| Formula | Case | Functional | Remark | Free-surface segregation energy from a substitutional site in bulk Cu (negative if bound) (solute at its most stable site on either fracture surface) [eV] |
|---|---|---|---|---|
| aluminum at the [1-10] tilt Σ11 (113) symmetric coincidence-site-lattice grain boundary in FCC Cu | solute coverage of one atom per 0.85 nm² | r2SCAN meta-GGA | not checked against measurements | -0.08 |